Computed values

compound	symmetry	method	result
Fr3LuF6	I4/m	r²SCAN	mean Fr Bader volume 41.2 Å³; mean Lu Bader volume 11.8 Å³; mean F Bader volume 18.0 Å³
Zn3MgSr2Ge4	P-4m2	r²SCAN	stiffness coefficient c11 103 GPa; stiffness coefficient c12 46.1 GPa; stiffness coefficient c13 31.7 GPa; stiffness coefficient c33 127 GPa; stiffness coefficient c44 45.1 GPa; stiffness coefficient c66 35.5 GPa